Calculated properties

[r2SCAN meta-GGA] NRh2Ti6 in #14: density of states at the Fermi level = 0.85 per eV per atom
[HSE06 hybrid DFT] O6Pd2Rb2Zn in #12: calculated energy gap = 2.97 eV
[r2SCAN meta-GGA] C6Cs2FeN6Ni in #225: μ_0M_s = 0.088 T
[r2SCAN meta-GGA] FePd14Ti in #123: μ_0M_s = 0.26 T, electron spin polarisation at εF = -34 %
[r2SCAN meta-GGA] FeN2Ti4 in #63: ⟨q_Bader⟩(Ti) = 1.41 e, ⟨q_Bader⟩(Fe) = -1.95 e, ⟨q_Bader⟩(N) = -1.84 e
[HSE06 hybrid DFT] AcBr6Fr2Li in #225: calculated energy gap = 5.36 eV
[r2SCAN meta-GGA] VNi4Ga3 in P4/mmm: volume = 12.0 Å^3/atom
[r2SCAN+rVV10] Ga2Na2Te3 in #12: volume = 29.3 Å^3/atom
[r2SCAN + SOC] CaCs4F12Zn3 in #166: spin-splitting energy ΔE (VB) = 0.00 meV, valence-band spin-splitting constant = 0.00 eV Å, SOC-induced conduction-band spin splitting = 0.00 meV, CB spin-splitting coefficient α = 0.00 eV Å
[r2SCAN meta-GGA] Ba2CoO6Rh in #139: mean combined spin moment of each Co atom and the polarization it induces = 5.98 Bohr magnetons
[r2SCAN meta-GGA] Sc2Zn2Ga in Cmmm: per-atom electron population of the occupied Sc(3d) states = 2.1, scandium 3d band centre (filled states only, Fermi level at zero) = -1.65 eV, per-atom electron population of the occupied Zn(3d) states = 9.9, zinc 3d band centre (filled states only, Fermi level at zero) = -7.46 eV, per-atom electron population of the occupied Ga(4s) states = 1.3, gallium 4s band centre (filled states only, Fermi level at zero) = -6.47 eV
[r2SCAN meta-GGA] Pt5Rh7 in #12: rigidity modulus = 125 GPa, modulus of elasticity in tension = 327 GPa, Poisson's ratio = 0.30, density = 16.3 g/cm^3, bulk modulus = 279 GPa, universal elastic anisotropy (AU) = 0.21